Calculated properties

ZrHfSrBaO$_6$ (Pmmm, orthorhombic) was studied in SevenNet-0 (machine-learned potential) (remark: doubtful: the cell and its end members may not have kept one structure), where its ΔE$_{mix}$ vs. P4/mmm BaSrHf$_2$O$_6$ and P4/mmm BaSrZr$_2$O$_6$ equals -0.386 meV per atom.